orthorhombic Ra$_{4}$PoI$_{5}$ in Immm by r²SCAN+rVV10 → Ra 6d PDOS at E$_{F}$ (states/eV/Ra atom) 0.70, Po 6p PDOS at E$_{F}$ (states/eV/Po atom) 0.031, I 5p PDOS at E$_{F}$ (states/eV/I atom) 0.027
monoclinic CaLa$_{5}$Se$_{6}$ in C2/m by r²SCAN+rVV10 → unscreened intraband plasma energy 3.79 eV, smallest eigenvalue of the unscreened plasma frequency tensor 3.60 eV, energy of the lowest plasmon mode 11.32 eV, solar absorptance of an opaque sample 48 %, T$_{vis}$ of a 10 nm film 71 %, width of the hyperbolic frequency range 0.00 eV
TlNiAu2O6 in C2/c by r²SCAN+U → Au 5d orbital occupancy per atom 8.7, mean energy of the filled gold 5d states measured from the valence band edge -4.20 eV, O 2p orbital occupancy per atom 4.9, mean energy of the filled oxygen 2p states measured from the valence band edge -3.49 eV
tetragonal PdCuAu in I4mm by r2SCAN meta-GGA → imaginary part of the interband dielectric function at 0.5 eV 28, imaginary part of the interband dielectric function at 0.75 eV 22, imaginary part of the interband dielectric function at 1 eV 29, imaginary part of the interband dielectric function at 1.25 eV 30, imaginary part of the interband dielectric function at 1.5 eV 22, imaginary part of the interband dielectric function at 2 eV 15
tetragonal YScMg$_{6}$ in P4/mmm by r2SCAN meta-GGA → Y 4d orbital occupancy per atom 3.1, band center ε_4d − E$_{F}$ of occupied Y states -1.38 eV, Sc 3d orbital occupancy per atom 2.3, band center ε_3d − E$_{F}$ of occupied Sc states -1.17 eV
In7GaP8 in F-43m by GW (G0W0@r²SCAN) → calculated bandgap 1.46 eV
triclinic C$_{24}$H$_{26}$N$_{4}$O$_{4}$ in P$\bar{1}$ by r²SCAN+rVV10 → formation energy -0.14 eV atom⁻¹
tetragonal Mg$_{2}$PdAu$_{4}$ in I4/mmm by r2SCAN meta-GGA → Drude plasma energy ħΩ_p 4.74 eV, Fermi-surface rms average of v$_{F}$ 7.60 ×10⁵ m/s, ρλ 18.4 ×10⁻¹⁶ Ω m², ω$_{p}$,min 4.46 eV, highest plasma frequency ω$_{p}$ in any direction 4.87 eV, figure of merit ρλ along the optimal transport axis 16.5 ×10⁻¹⁶ Ω m²
hexagonal NbCoIr in P6$_{3}$/mmc by r2SCAN meta-GGA → formation energy -0.37 eV atom⁻¹
hexagonal KPbSb in P6$_{3}$mc by r²SCAN shifted to the HSE06 gap+SOC → ordinary index n$_{o}$ at 589 nm (E ⊥ c) 4.08, refractive index along the c axis at 589 nm 2.92
PbSn2Po3 in Immm by r²SCAN+rVV10 → imaginary part of the interband dielectric function at 0.5 eV 18, imaginary part of the interband dielectric function at 0.75 eV 31, imaginary part of the interband dielectric function at 1 eV 55, imaginary part of the interband dielectric function at 1.25 eV 101, imaginary part of the interband dielectric function at 1.5 eV 107, imaginary part of the interband dielectric function at 2 eV 38
NpBr6Cl in C2/m by r²SCAN+rVV10 → magnitude of the Np spin magnetic moment with spin-orbit coupling 2.14 μB